First-principles data

Compound, System, Method, Remark, "E_seg at the most stable site (reference: most stable site in bulk Mo, negative = bound) [eV]"
Al at the Σ9 (221)[1-10] symmetric tilt grain boundary in bcc Mo, 1.12 solute atoms per nm², r2SCAN meta-GGA, this method missed its lab check, -0.60